Computed values

Within DFT-PBEsol, eta-AuSn4 (Ccce) is found to have a crystallographic density D_x of 8.96 g/cm^3, a decomposition energy (negative if stable) of -11 meV/atom and a DOS(E_F) of 0.46 per eV per atom. As measured, AuSn4 (η, PtSn4 type, Aea2) has a density of 9.2 g/cm³.
Within DFT-HSE06, rhombohedral Al6C5 (R-3c) is found to have an E_form of 0.47 eV atom⁻¹.